Computed values

Within a dielectric-dependent hybrid with spin–orbit coupling, the CaₓPb₁₋ₓHfO₃ (x = 0.5)/PbSnO₃ heterojunction grown on Ca₀.₅Pb₀.₅HfO₃(001) is found to have a valence band discontinuity ΔE_v (positive if higher in Ca₀.₅Pb₀.₅HfO₃) of 0.442 eV, a calculated bandgap of Ca₀.₅Pb₀.₅HfO₃ of 4.387 eV and a calculated bandgap of PbSnO₃ of 3.009 eV.
Within HSE06 with spin–orbit coupling, In0.125Al0.5Ga0.375N/Al0.125Ga0.875N on GaN(0001) (remark: this method failed a lab check: barrier for holes) is found to have a valence band discontinuity ΔE_v (positive if higher in In₀.₁₂₅Al₀.₅Ga₀.₃₇₅N) of -0.012 eV.